| formula | case | functional | remark | Al 2p3/2 binding energy shift relative to the substrate peak [eV] |
|---|---|---|---|---|
| bare (0001) surface of α-Al2O3 | surface Al atom (bonded to 3 O, and to C of the adsorbate; 0.3 Å above the adsorbate-free surface's top heavy atom) beside intact adsorbed benzene, coverage 0.73 per nm² | PBEsol ΔSCF on r2SCAN+rVV10 geometries | - | -0.03 |
| clean RuAl(110) surface | surface Al atom (bonded to 6 Ru and 3 Al, and to Cl of the adsorbate; level with the adsorbate-free surface's top heavy atom) beside reacted WOCl4 (split into Cl3OW (on Al and Ru) and Cl (on Al and Ru)), coverage 1.00 per nm² | PBEsol ΔSCF on r2SCAN+rVV10 geometries | its lab check passed, but had no case like this; other products may be lower | 0.57 |